DFT results

According to r²SCAN+rVV10, a free-standing (0001)-cut membrane of corundum-structured Al2O3 (R-3c) comprising 7 cationic layers (indexed on a 4.8 × 4.8 × 13.0 Å cell, 2×2 cell, bare, doped with 1 Sc for Al per 78 Å² cell, dopants in the outermost cation layer) (remark: not checked against measurements) has a mean change on doping in the bond vectors of cation layer 7 (counted from the face near the dopants) of 0.00 Å.